2H-SnS2, -2.4% biaxial strain in the (0001) plane | PET-OMAD-S+D3(BJ) (machine-learned potential) | energy relative to the unstrained cell: 11.59 meV/atom | mean in-plane stress, positive in tension: -4.010 GPa
CoAl3 (P4/mmm), +1.6% biaxial strain in the (001) plane | MEAM (force field) | energy relative to the unstrained cell: 4.305 meV/atom | mean in-plane stress, positive in tension: 2.986 GPa
La2Pd4Ga3Al3 (P6/mmm), +1% biaxial strain in the (10-10) plane | PET-OMat-S (machine-learned potential) | energy relative to the unstrained cell: 1.933 meV/atom | mean in-plane stress, positive in tension: 1.647 GPa
ZrTi7N4 (Cm), -2% biaxial strain in the (001) plane | PET-OMat-S (machine-learned potential) | energy relative to the unstrained cell: 9.117 meV/atom | mean in-plane stress, positive in tension: -6.550 GPa
Fe2CoPdNi4 (C2/m), +0.75% uniaxial strain along [010] | EAM (force field) | energy relative to the unstrained cell: 0.161 meV/atom | uniaxial stress, positive in tension: 0.605 GPa
Co2AgAu (P-6m2), +2.25% uniaxial strain along [1-100], other dimensions held | EAM (force field) | energy relative to the unstrained cell: 4.931 meV/atom | uniaxial stress, positive in tension: 4.816 GPa
β-tridymite SiO2, -2.4% biaxial strain in the (0001) plane | PET-OMat-S+D3(BJ) (machine-learned potential) | energy relative to the unstrained cell: 17.48 meV/atom | mean in-plane stress, positive in tension: -6.886 GPa
ordered Cd0.5Zn0.5S (R3m), -1% biaxial strain in the (0001) plane | PET-OMAD-S (machine-learned potential) | energy relative to the unstrained cell: 1.515 meV/atom | mean in-plane stress, positive in tension: -1.140 GPa